Calculated properties

When one impact of a neutral 25 eV Kr atom on fluorinated (-111) facet of m-HfO2 carrying 18.3 F per nm² (straight down the normal, aimed 1.14 Å off the F atom sitting 1.0 Å above the top and 1.30 Å off the Hf atom sitting 0.5 Å below the top, slab at 0 K) is calculated with r²SCAN molecular dynamics (remark: not checked against measurements; one trajectory, not a mean), the polar exit angle θf of scattered Kr, measured from the normal is 22 ° and the total scattering angle of reflected Kr with respect to the incident beam direction is 158 °.